Simulation summary

Task: estimate the optPBE-vdW result for a neutral Hf vacancy defect (next to 9 Ag and 1 Pd) in tetragonal Ag3PdHf2 (P4mm, No. 99) (24-atom supercell, referenced to the pure elements).
Answer: formation energy E_f 1.24 eV

Task: estimate the HSE12 result for tetragonal SnNa4Se4 (001) (P-42_1c, No. 114) (14.5 Å slab).
Answer: calculated smallest direct gap 2.856 eV

Task: estimate the PBEsol result for a neutral Pd vacancy defect in tetragonal palladium(II) oxychloride (Pd2OCl2) (I4_1/amd, No. 141) (30 atoms per supercell) (remark: doubtful: the moment doesn't fit the electron count, so bands are partly filled on this k-mesh).
Answer: total spin magnetic moment of the cell 1.766 μB and largest local magnetic moment (spin contribution) 0.307 μB

Task: estimate the PBEsol result for a (110) film of NbO (about 10 Å thick, with W for the outermost Nb).
Answer: D(E) averaged from about 0.2 eV below to about 0.2 eV above E_F 0.622 states/eV per atom

Q: What does LDA give for a (001) slab of cubic thallous chloride (TlCl) (Fm-3m, No. 225) (15.8 Å slab)?
A: The calculated VBM–CBM gap is 2.42 eV.
When bulk TlCl (cubic, Pm-3m) is measured, the band gap is 3.2 eV.

Q: What does r2SCAN+SOC give for the (100) surface of Au3Ag4Sn2 (C2/m) (8.9 Å film) (remark: doubtful: it includes the strain energy of another functional's geometry)?
A: The surface energy is 0.80 J/m^2.

Q: What does PBEsol give for a neutral Ga vacancy in CuInGa4O8 (F-43m) (28-atom cell, from the pure elements)?
A: The formation energy E_f is 5.17 eV.

Q: What does optB88-vdW give for tetragonal Ru3Nb (100) (I4/mmm, No. 139) (7.7 Å slab)?
A: The work function Φ is 4.60 eV.